Calculated properties

crystal & case & theory & remark & C$_{Q}$(⁹⁵Mo) [MHz] \\
\hline
4H-silicon carbide & molybdenum interstitial, 4H polytype, charge +1, spin 1/2, about C3v symmetry, nucleus: Mo with 6 Si at 2.19 to 2.57 Å and 6 C at 2.19 to 2.31 Å, part of the defect and with the most spin & DD-PBE0 on HSE06 geometries & not checked against measurements & -4.10 \\
cubic indium oxide & pair made of molybdenum incorporated on the indium sublattice and the fluorine interstitial, charge +1, spin 1/2, on the In site with 6 O at a mean 2.19 Å, about C1 symmetry, nucleus: Mo with 6 O at 1.85 to 2.18 Å and 1 F at 2.07 Å, part of the defect and with the most spin & PBEsol on HSE06 geometries & not checked against measurements & -4.57 \\